Calculated properties

With LDA, we obtain for LaNi₈Y₃ (Cm) a DOS within ~0.4 eV of EF of 0.671 states/eV per atom.
Calculations on Be₂Zr (Cmmm) with LAK yield a DOS within ~0.4 eV of EF of 0.584 states/eV per atom.
Calculations on the Hf₂MgNi₂(1 0 0) surface (P4/mbm) (3.6 Å thick film) with r²SCAN yield a DOS within ~0.2 eV of EF of 0.815 states/eV per atom.
Calculations on Cd₅Se₃Te₃Zn (Pm) with PET-MAD-S 1.6 (machine-learned potential) yield a V/N of 30.8 Å^3/atom.
With PBEsol, we obtain for neutral Au on the Ca site (Au_Ca) in Au₂BaCa (Fm3̄m) (32-atom host supercell) a DOS within ~0.4 eV of EF of 0.580 states/eV per atom.
With HISS+SOC, we obtain for the AuLa₃S₆(1 1 0) surface (P1̄) (14.2 Å thick film) a computed VBM–CBM gap of 1.98 eV.
Calculations on Cd₄S₃Se₂Zn (Immm) with r²SCAN yield a V/N of 20.6 Å^3/atom.
Calculations on substitutional Pt on the Rh site (Pt_Rh) (4-fold site) in Rh₆Si₄Y (P6̄m2) (1 of 18 replaced) with optB88-vdW (remark: doubtful: it includes the strain energy of another functional's geometry) yield an energy of substitution of -0.10 eV.